Simulation summary

formula & space group & case & method & cell volume per atom [Å3/atom] \\
\hline
PbSi3C2Ge2 & Pm & - & SevenNet-0 (machine-learned potential) & 17.1 \\
Ni2Cu3Al3 & C2/m & biaxial ε_∥ = -1.5%, (010) plane & PET-OMAD-S (machine-learned potential) & 12.0 \\
Ga3AsP2O12 & C2 & - & MACE-MPA-0+D3(BJ) (machine-learned potential) & 13.4 \\
Y6ScInN8 & C2/m & - & PET-OMat-S (machine-learned potential) & 14.1 \\